Computed values

r2SCAN predicts that BaCdS2O8 in R-3, rhombohedral (at the lattice parameters of BaMnS2O8) has a mean NN distance of 1.661 angstrom and an avg. NN distance at the Cd site (6 neighbors) of 2.288 angstrom.
PBEsol gives NbNi8 in I4/mmm (+1.5% biaxial strain in the (100) plane, other dimensions held) a mean NN distance of 2.470 angstrom, a minimum distance from Nb to its nearest neighbors of 2.517 angstrom and a longest center-to-vertex distance in the Nb coordination polyhedron of 2.553 angstrom.
r2SCAN gives FeIn2S4 in I-4, tetragonal ((110)-plane biaxial strain: -1.5%, cell clamped out of plane) a mean NN distance of 2.366 angstrom, a minimum distance from Fe to its nearest neighbors of 2.322 angstrom and a longest center-to-vertex distance in the Fe coordination polyhedron of 2.327 angstrom.
r2SCAN gives Hg2Mg3S4Se in R3m, rhombohedral (+1.5% shear deformation between [11-20] and [0001]) a mean NN distance of 2.487 angstrom, a minimum distance from Mg to its nearest neighbors of 2.441 angstrom and a longest center-to-vertex distance in the Mg coordination polyhedron of 2.540 angstrom.
HSE06 gives Ca3MgZn2N2As2 in Pm, monoclinic (at the lattice parameters of Ca3CdZn2N2As2) a mean NN distance of 2.206 angstrom and an avg. NN distance at the Mg site (2 neighbors) of 2.312 angstrom.
HSE06 gives a 2D form of Sn2SeTe (both in-plane lattice constants changed by -2.4%) a mean NN distance of 2.820 angstrom, a distance between the outermost atomic planes of 9.258 angstrom, a minimum distance from Se to its nearest neighbors of 2.744 angstrom and a longest center-to-vertex distance in the Se coordination polyhedron of 2.832 angstrom.
r2SCAN+rVV10 gives Pb3As2O8 in C2/m, monoclinic (at the lattice parameters of Pb3P2O8) a mean NN distance of 1.860 angstrom and an avg. NN distance at the As site (4 neighbors) of 1.689 angstrom.
r2SCAN predicts that Ba2AlO4 in I4/mmm (on the lattice of Ba2InO4) has a mean NN distance of 2.197 angstrom and an avg. NN distance at the Al site (6 neighbors) of 2.028 angstrom.